Calculated properties

According to HSE06 hybrid DFT, nitrogen at an interstitial site (Nᵢ) in 4H-SiC (lowest-energy structure on the migration pathway) (remark: a rival form or path lies close; not checked against measurements) has a relaxation volume of the defect with charge 0 of 11.3 Å^3.